{"formula": "Sc-Ag-Zn compound ScAg2Zn", "sg": "#63", "case": "(110) slab, 10.2 Å thin film", "xc": "DFT-r2SCAN", "mean density of states in a window of roughly ±0.2 eV centred on EF [states/eV per atom]": 0.449}
{"formula": "yttrium aluminum silicide (Y2Al3Si2)", "sg": "#12", "xc": "HISS", "mean density of states in a window of roughly ±0.2 eV centred on EF [states/eV per atom]": 0.229}
{"formula": "Ni-Sn compound NiSn", "case": "thin film exposing the (11-20) face, ~14 Å thick, outermost Sn replaced by Ge", "xc": "DFT-PBEsol", "mean density of states in a window of roughly ±0.2 eV centred on EF [states/eV per atom]": 0.571}
{"formula": "RhCo", "sg": "C2/m", "case": "(001) surface, 4.3 Å film", "xc": "DFT-r2SCAN", "mean density of states in a window of roughly ±0.2 eV centred on EF [states/eV per atom]": 1.015, "spin polarization ratio near the Fermi energy [%]": -67.39, "maximum site-projected spin moment [Bohr magnetons]": 2.161}
{"formula": "Ru-Cu-Al compound RuCuAl2", "sg": "#225", "case": "(110) slab, 4.2 Å thin film", "xc": "rev-vdW-DF2", "mean density of states in a window of roughly ±0.2 eV centred on EF [states/eV per atom]": 0.558}
{"formula": "TiRhGe", "case": "(11-20) film, about 9 Å thick (on the ordered crystal's own axes)", "xc": "DFT-r2SCAN", "mean density of states in a window of roughly ±0.2 eV centred on EF [states/eV per atom]": 0.750}
{"formula": "ordered Hf0.75Zr0.25Fe", "sg": "#123", "case": "(110) slab, 6.6 Å thin film", "xc": "DFT-PBEsol", "remark": "doubtful", "mean density of states in a window of roughly ±0.2 eV centred on EF [states/eV per atom]": 1.183}
{"formula": "Mg-Au-Ag compound Mg2Au2Ag3", "sg": "#12", "case": "(001) slab, 12.9 Å thin film", "xc": "AM05", "mean density of states in a window of roughly ±0.2 eV centred on EF [states/eV per atom]": 0.362}
{"formula": "NiTeS2", "sg": "R-3m", "xc": "DFT-r2SCAN", "mean density of states in a window of roughly ±0.2 eV centred on EF [states/eV per atom]": 0.724, "⟨vF⟩ [10⁵ m/s]": 5.022}
{"formula": "ordered Sr0.5Ca2.5Zn2", "sg": "#123", "case": "(110) slab, 7.8 Å thin film", "xc": "DFT-PBEsol", "mean density of states in a window of roughly ±0.2 eV centred on EF [states/eV per atom]": 0.906}
{"formula": "Y3Cu4Zn2", "sg": "C2/m", "case": "(110) surface, 3.9 Å film", "xc": "DFT-PBEsol", "mean density of states in a window of roughly ±0.2 eV centred on EF [states/eV per atom]": 0.887}
{"formula": "Mo3N2", "sg": "R-3m", "case": "(10-11) surface, 9.8 Å film", "xc": "HSE12s", "mean density of states in a window of roughly ±0.2 eV centred on EF [states/eV per atom]": 0.445}